Calculated properties

At the optB86b-vdW on r2SCAN geometries level, a substitutional hafnium impurity at the tungsten site in trigonal tungsten hemicarbide (W₂C) (P3̄1m, no. 162) (remark: not checked against measurements) shows a solution energy (against bulk Hf and bulk W) of -1.41 eV.
At the r2SCAN level, a substitutional sodium impurity at the tantalum site in trigonal ditantalum carbide (Ta₂C) (P3̄m1, no. 164) (remark: not checked against measurements) shows a solution energy (against bulk Na and bulk Ta) of 4.54 eV.
At the r2SCAN+rVV10 level, one HF molecule in a-As₂Se₃ (lowest-energy interstitial site of one cell, centre 2.83 Å from the nearest pristine host atom, shortest contact with the host H···Se 2.12 Å) (remark: not checked against measurements; a learned potential made the glass) shows a solution energy (from the free gas, negative if bound) of -0.52 eV and a zero-point correction to the solution energy of 0.04 eV.
According to r2SCAN+rVV10 on r2SCAN geometries, Ni_i in a-C:H with 36 at.% H (total charge +2, E_F halfway between the band edges, sample mean over cells with the metal at each cell's lowest-energy site) (remark: not checked against measurements; the glass is a bond-switching model; charge or spin leaves the guest in some cells; an electronic state is unsure) has a solution energy (against bulk Ni) of 4.69 eV and a solution energy (against a free Ni atom) of -0.16 eV.
According to RPBE on rescaled r2SCAN geometries, H trapped at a vacancy of Co in cubic cobalt monosilicide (CoSi) (P2₁3, no. 198) (H adjacent to 2 Co and 1 Si, including the cost of creating the Co vacancy, relative to gas-phase H₂ and pure cobalt) (remark: not checked against measurements) has a solution energy (without zero-point energy) of 2.08 eV and a solution energy (with zero-point energy from r2SCAN) of 2.13 eV.
At the r2SCAN level, interstitial C in Au (Fm-3m) (most stable site, C next to 4 Au, C taken from diamond) (remark: this method missed its lab check on heats of solution) shows a solution energy (without zero-point energy) of 4.30 eV.
At the PBEsol on r2SCAN geometries level, a substitutional osmium impurity at the tantalum site in hexagonal tantalum(III) nitride (TaN) (P6̄2m, no. 189) (lowest-energy inequivalent site) (remark: not checked against measurements; may not be converged with the cell's size) shows a solution energy (against bulk Os and bulk Ta) of 4.05 eV.
According to r2SCAN+rVV10 on rescaled r2SCAN geometries, N trapped at a vacancy of Si in tetragonal tungsten silicide (WSi₂) (I4/mmm, no. 139) (N with 1 Si and 4 W neighbors, incl. Si vacancy formation, μ_N from NH₃ with H₂ as product, μ_Si from pure Si) (remark: not checked against measurements; vacancy energies converge slowly with the cell's size in this crystal) has a solution energy (without zero-point energy) of 4.30 eV and a solution energy (with zero-point energy from r2SCAN) of 3.86 eV.
At the PBEsol on r2SCAN geometries level, a substitutional gallium impurity at the tantalum site in hexagonal Ta₅N₆ (P6₃/mcm, no. 193) (lowest-energy inequivalent site) (remark: not checked against measurements) shows a solution energy (against bulk Ga and bulk Ta) of 2.15 eV.
At the HSE06 on r2SCAN geometries level, an extra Ir atom in amorphous GeSe2 (charge +2, Fermi level at mid-gap, mean over cells' lowest sites) (remark: not checked against measurements; a learned potential made the glass; the guest binds to a flaw of the glass in some cells) shows a solution energy (against a free Ir atom) of -6.06 eV.
At the PBEsol on rescaled r2SCAN geometries level, boron at an interstitial site in orthorhombic molybdenum hemicarbide (Mo₂C) (Pbcn, no. 60) (B at the most stable site, with 6 Mo and 2 C neighbors, relative to α-rhombohedral boron) (remark: not checked against measurements) shows a solution energy (without zero-point energy) of 0.67 eV.
At the HSE06 on r2SCAN geometries level, an excess Ga atom in non-crystalline La₂Si₂O₇ (charge state 0, averaged over the lowest-energy site in each cell) (remark: not checked against measurements; a learned potential made the glass) shows a solution energy (against a free Ga atom) of -0.51 eV.
At the r2SCAN level, a substitutional potassium impurity at the niobium site in hexagonal niobium(III) nitride (NbN) (P6̄m2, no. 187) (remark: not checked against measurements; a structure wasn't relaxed in its final electronic state) shows a solution energy (against bulk K and bulk Nb) of 6.69 eV.
At the r2SCAN level, Sn on Si's site in Pd2Si (P-62m) (the lowest of the inequivalent sites, rich limits set by the pure elements or spontaneous vacancies, ignoring other compounds) (remark: not checked against measurements) shows a solution energy (Pd-rich, Sn from bulk Sn) of -1.71 eV and a solution energy (Si-rich, Sn from bulk Sn) of 0.37 eV.
According to r2SCAN, a substitutional osmium impurity at the carbon site in hexagonal molybdenum monocarbide (MoC) (P6̄m2, no. 187) (Δμ_i ≤ 0 and vacancy E_f ≥ 0 as the only bounds on the rich limits, no limits from other compounds) (remark: not checked against measurements) has a solution energy (Mo-rich, Os from bulk Os) of 6.99 eV and a solution energy (C-rich, Os from bulk Os) of 7.42 eV.
According to RPBE on r2SCAN geometries, a substitutional cadmium impurity at the aluminum site in cubic Mo₃Al (Pm3̄n, no. 223) (Δμ_i ≤ 0 and vacancy E_f ≥ 0 as the only bounds on the rich limits, no limits from other compounds) (remark: not checked against measurements) has a solution energy (Mo-rich, Cd from bulk Cd) of 1.47 eV and a solution energy (Al-rich, Cd from bulk Cd) of 2.40 eV.
At the RPBE on r2SCAN geometries level, an excess Sn atom in non-crystalline NbN (relaxed from the largest voids, site-averaged) (remark: not checked against measurements; a learned potential made the glass; an estimate, as the glass settled further at some sites; the glass settled further at some sites) shows a solution energy (against bulk Sn) of 2.16 eV.
At the r2SCAN level, germanium at an interstitial site in cubic ruthenium monosilicide (RuSi) (Pm3̄m, no. 221) (remark: not checked against measurements; it pushes an atom of Si off its site) shows a solution energy (against bulk Ge) of 7.69 eV.
At the DD-PBE0 on r2SCAN geometries level, an excess Co atom in non-crystalline Y₂O₃ (total charge +2, E_F halfway between the band edges, sample mean over cells with the metal at each cell's lowest-energy site) (remark: not checked against measurements; a learned potential made the glass; the glass settled further in some cells) shows a solution energy (against a free Co atom) of -3.76 eV.
At the RPBE on r2SCAN geometries level, a substitutional lithium impurity at the zirconium site in cubic zirconium(IV) carbide (ZrC) (Fm3̄m, no. 225) (remark: not checked against measurements) shows a solution energy (against bulk Li and bulk Zr) of 5.84 eV.
At the r2SCAN level, a substitutional iridium impurity at the aluminum site in cubic gold dialuminide (AuAl₂) (Fm3̄m, no. 225) (Δμ_i ≤ 0 and vacancy E_f ≥ 0 as the only bounds on the rich limits, no limits from other compounds) (remark: not checked against measurements) shows a solution energy (Au-rich, Ir from bulk Ir) of 1.00 eV and a solution energy (Al-rich, Ir from bulk Ir) of 1.72 eV.
According to RPBE on r2SCAN geometries, a substitutional manganese impurity at the nitrogen site in tetragonal ditungsten nitride (W₂N) (I4₁/amd, no. 141) (remark: not checked against measurements; the host's order may not be its lowest) has a solution energy (against bulk Mn and N2) of 3.97 eV.
At the r2SCAN level, a substitutional titanium impurity at the niobium site in hexagonal niobium diboride (NbB₂) (P6/mmm, no. 191) (remark: not checked against measurements; the ideal crystal is unstable in this method) shows a solution energy (against bulk Ti and bulk Nb) of -1.22 eV.
According to r2SCAN, boron at an interstitial site in hexagonal Ta₂AlC (P6₃/mmc, no. 194) (energetically preferred kick-out site, B on the C site with the C atom pushed off-lattice, B coordinated by 6 Ta, B₂H₆ as B source, H₂ as by-product) (remark: not checked against measurements; the lowest interstitial has a host atom off its site, which may take a high barrier to reach; in the undisturbed crystal it would dissolve less, bind to vacancies more strongly and perhaps move faster) has a solution energy (without zero-point energy) of 1.06 eV and a solution energy (with zero-point energy) of 0.75 eV.
According to PBEsol on rescaled r2SCAN geometries, P trapped at a vacancy of Al in tetragonal TiAlN₂ (I4₁/amd, no. 141) (P neighboring 3 N, after a single Ti hop from its own site to one normally held by Al, counting the energy to form the vacancy, P2 gas as P source, removed Al sent to its elemental reservoir) (remark: not checked against measurements) has a solution energy (without zero-point energy) of 3.13 eV and a solution energy (with zero-point energy from r2SCAN) of 3.18 eV.
At the DD-PBE0 on r2SCAN geometries level, an extra Co atom in amorphous Na2Si2O5 (charge +3, Fermi level at mid-gap, mean over cells' lowest sites) (remark: not checked against measurements; a learned potential made the glass) shows a solution energy (against a free Co atom) of -1.45 eV.
At the RPBE on rescaled r2SCAN geometries level, B trapped at a vacancy of Si in orthorhombic dinickel silicide (Ni₂Si) (Pnma, no. 62) (vacancy creation plus B insertion beside 9 Ni, B₂H₆ dissociating to supply B and give off H₂, removed Si at the pure element's chemical potential) (remark: not checked against measurements) shows a solution energy (without zero-point energy) of 1.37 eV and a solution energy (with zero-point energy from r2SCAN) of 1.01 eV.
According to r2SCAN, I trapped at a vacancy of Al in cubic IrAl (Pm3̄m, no. 221) (I adjacent to 8 Ir and 6 Al, including the cost of creating the Al vacancy, relative to gas-phase I2 and pure aluminum) (remark: not checked against measurements; the real crystal is probably full of vacancies, unlike this ideal one) has a solution energy (without zero-point energy) of 8.71 eV and a solution energy (with zero-point energy) of 8.73 eV.
At the PBEsol on r2SCAN geometries level, Cr on Zr's site in ZrB2 (P6/mmm) (remark: not checked against measurements; may not be converged with the cell's size) shows a solution energy (against bulk Cr and bulk Zr) of 3.58 eV.
According to PBEsol on r2SCAN geometries, an excess K atom in non-crystalline TiN (relaxed from the largest voids, site-averaged) (remark: not checked against measurements; a learned potential made the glass; the glass settled further at some sites; an estimate, as the glass settled further at some sites) has a solution energy (against bulk K) of 2.42 eV.
At the PBEsol on r2SCAN geometries level, calcium at an interstitial site in tetragonal Ta₄N₅ (I4/m, no. 87) (remark: not checked against measurements) shows a solution energy (against bulk Ca) of -0.01 eV.
At the r2SCAN on r2SCAN+rVV10 geometries level, one Ar atom in a-Na₂Si₂O₅ (lowest-energy interstitial site of one cell, centre 2.82 Å from the nearest pristine host atom, shortest contact with the host Ar···Na 2.89 Å) (remark: not checked against measurements; a learned potential made the glass) shows a solution energy (from the free gas, negative if bound) of 0.14 eV.